{"compound": "AuIn2", "space_group": "Fm-3m", "system": "+1.5% biaxial strain in the (110) plane", "method": "r²SCAN", "N(E) within ~0.2 eV of E_F [states/eV per atom]": 0.337, "average v_F [10⁵ m/s]": 11.90, "strain energy per atom [meV per atom]": 2.364, "average in-plane normal stress (+ tensile, − compressive) [GPa]": 1.349}
{"compound": "Al2SbAs", "space_group": "R-3m", "method": "SOGGA", "frequency of the lowest Γ-point optical mode (negative values denote imaginary frequencies) [cm^-1]": 29.28}
{"compound": "orthorhombic carbon bisulfide (CS2)", "space_group": "Cmce, No. 64", "system": "+4.5% (010) biaxial strain, out-of-plane dimension fixed", "method": "DSH", "theoretical band-gap energy [eV]": 6.36}
{"compound": "SrPtGa6", "space_group": "P4/mmm", "method": "GGA-PBEsol", "N(E) within ~0.2 eV of E_F [states/eV per atom]": 0.288}